When an In atom (bonded to 5 O; 3.57 Å from the defect) at two interstitial H from a split H2 (charge 0; as one H on metal and a hydroxyl; the metals nearest to either H are In at 1.7 Å, In at 2.7 Å, In at 2.8 Å, In at 2.9 Å and In at 3.2 Å) in am-In2O3 is calculated with LAK on r2SCAN geometries (remark: such values missed their lab check, which had only other elements; a learned potential made the glass; includes a lasting rearrangement of the glass), the QCC C_Q for In-115 is 196 MHz.
We ran HSE06 hybrid DFT on a La-on-Zr substitution next to a Ta-on-Hf substitution in HZO [Pc, #7] (polar orthorhombic phase, Hf and Zr in alternate (001) planes, charge -1, spin 1/2, about C1 symmetry, nucleus: O with 1 Hf at 2.07 Å, 2 Zr at 2.19 to 2.20 Å and 1 Ta at 2.30 Å, 2.3 Å from the atom with the most spin) and found that its a_iso(¹⁷O) is 0.20 MHz, its electron–nuclear dipolar coupling constant T for ¹⁷O (A∥ = A_iso + 2T) is -3.23 MHz, its spin density integrated over the atom's Voronoi cell is 0.032 electrons and its atomic p spin population ρ_p (PAW sphere) is 0.007 electrons.
We ran DD-PBE0 + transition-state theory with r2SCAN prefactors on interstitial H in amorphous Ga-Zn-O with an Ga/Zn atomic ratio of 1/5 (150-atom sample no. 5) (remark: a learned potential made the glass; the activation energy is too high, to judge by measurements) and found that its base-10 logarithm of the diffusivity prefactor D_0 in cm²/s in the +1 charge state, 100–400 °C is -0.2.
When an O atom (bonded to 1 In and 2 Zn; 2.89 Å from the defect) at an O vacancy holding one H (charge +1; as H on metal; the missing O was bonded to 3 In and 1 Zn; nearest metals In at 2.1 Å, Zn at 2.4 Å, In at 2.6 Å, In at 2.7 Å and In at 3.0 Å) in a-InZnO (In:Zn = 2:1) is calculated with HSE06 on r2SCAN geometries (remark: such values missed their lab check; a learned potential made the glass; includes a lasting rearrangement of the glass), the ¹⁷O quadrupole coupling C_Q (eQV_zz/h) is 2.33 MHz.
We ran HSE06-D3(BJ)//r2SCAN+rVV10 on the ligand transfer F* + Ga(NMe2)3 → NMe2* + GaF(NMe2)2, which hands NMe2 to a top Si atom (originally bonded to 3 O and 1 F) on amorphous SiO2 film surface carrying 4.1 fluorine atoms per nm² (1.45 nm² cell) (remark: r2SCAN+rVV10 missed its lab check on barriers; a lower path may exist; one patch of a glass that a learned potential made; other bonds change too; the saddle may be that of another motion; the surface is metastable, as it has a lower form) and found that its overall barrier including desorption (largest rise from any state to a later one) is 1.15 eV.
We ran r2SCAN meta-GGA on Ge diffusion via vacancies in rhodium aluminide [Pm-3m, #221] (on Rh's site, paired with a vacancy of Rh) (remark: not checked against measurements) and found that its solute–vacancy binding enthalpy at 0 K (positive when the pair is bound) is 0.13 eV.
When the decomposition of surface-bound Ir(CH3C(O)CHC(CH2)O)(acac) to adsorbed iridium mono(acetylacetonate) and adsorbed CH3C(O)CHC(CH2)O on the iridium (100) surface (acac: acetylacetonate) is calculated with rev-vdW-DF2 (remark: this method missed its lab check; the barrier may be far too high, as the path may not begin at the reactant's lowest pose), the activation energy from the adsorbed reactant is 1.19 eV.
When indium [I4/mmm, #139] (body-centred tetragonal structure, in shear on (011) along [1-11], other stresses relaxed) is calculated with RPBE (remark: not checked against measurements; in r2SCAN the structure is unstable, or nearly so, even before it's strained; so low a stress is rough, and there may be a later peak; the functionals may not fail in the same way; earlier instabilities weren't tested), the γ_eng at τ_peak is 19.8 %.
When a Cr substitutional in α-germanium (at the measured lattice, charge -1, spin 3/2, about C3v symmetry, nucleus: Ge with 4 Ge at 2.42 to 2.45 Å, 4.12 Å from the atom with the most spin, mean of 3 alike) is calculated with PBEsol on HSE06 geometries (remark: may be spin-contaminated; sensitive to the k-mesh; rough, as it's sensitive to the k-mesh; the isotropic part lacks core polarization), the isotropic hyperfine coupling A_iso of the ⁷³Ge nucleus is -10.7 MHz and the ⁷³Ge anisotropic hf coupling A_aniso (A∥ = A_iso + 2A_aniso) is -0.14 MHz.
We ran HSE06 hybrid DFT on a Co-on-Ti substitution in rutile (titanium dioxide) (charge -2, spin 3/2, about D2h symmetry, nucleus: Co with 6 O at 2.05 to 2.08 Å, part of the defect and with the most spin) (remark: transition-metal guests' couplings missed their lab check; the orbital term is left out, and may be large) and found that its ⁵⁹Co isotropic hyperfine parameter a is -169 MHz and its b(⁵⁹Co) (defined by A_∥ = a + 2b) is -24.5 MHz.
When interstitial Fe in alpha-aluminum oxide [R-3c, #167] (net spin 3 μB at charge +1 and 2 μB at charge 0) is calculated with HISS (remark: such values missed their lab check), the Franck–Condon shift d_FC in charge state +1, from the geometry of charge state 0 is 1.32 eV, the dimensionless Huang–Rhys coupling constant S for the defect relaxing in charge state +1 from its charge 0 geometry is 16, the ħΩ (charge +1, +1/0 configuration coordinate) is 76 meV, the Franck–Condon shift d_FC in charge state 0, from the geometry of charge state +1 is 1.29 eV, the dimensionless Huang–Rhys coupling constant S for the defect relaxing in charge state 0 from its charge +1 geometry is 16 and the ħΩ (charge 0, +1/0 configuration coordinate) is 75 meV.
When an O vacancy with extra H and F, near the a-SiO2/a-InGaZnO4 interface (6.4 Å into the amorphous InGaZnO4 from interface 1) is calculated with HSE06 hybrid DFT (remark: one site in one model; shallow levels aren't counted), the stable charge q between the valence and conduction band edges of a-InGaZnO4 is 2 e.